Calculations on randomly placed Ru atoms on Al sites in Ru2Al3 (I4/mmm) (6.0 per 100 lattice sites, or 10% of the Al sites, begun with parallel moments, atoms at rest, averaged over directions) with r2SCAN + Kubo-Greenwood on PBEsol geometries (remark: this functional tends to overestimate metals' moments) yield a residual resistivity of one spin channel alone (spin parallel to the starting moments) of 400 μΩ cm and a residual resistivity of one spin channel alone (spin antiparallel to the starting moments) of 390 μΩ cm.

With r2SCAN + Kubo-Greenwood on PBEsol geometries, we obtain for Co randomly substituted for Si in cubic CoSi2 (Fm-3m) (18% Si-site defects, equivalent to 12.1 in every 100 lattice sites, spins initialized ferromagnetically, lattice vibrations neglected, direction-averaged) (remark: this functional tends to overestimate metals' moments) a residual resistivity of one spin channel alone (spin parallel to the starting moments) of 200 μΩ cm and a residual resistivity of one spin channel alone (spin antiparallel to the starting moments) of 680 μΩ cm.